Crystal, System, Functional, Remark, Quadrupole coupling C_Q of ⁶⁷Zn [MHz]
a-InGaZnO4 at a low density of 5.24 g/cm³, "Zn atom (bonded to 4 O; 2.44 Å from the defect) at an O vacancy (charge +2; the missing O was bonded to 1 In, 1 Ga and 1 Zn; nearest metals Ga at 2.1 Å, In at 2.4 Å, Zn at 2.4 Å, Zn at 2.8 Å and In at 3.2 Å)", LAK on r²SCAN geometries, such values missed their lab check; a learned potential made the glass, 38.1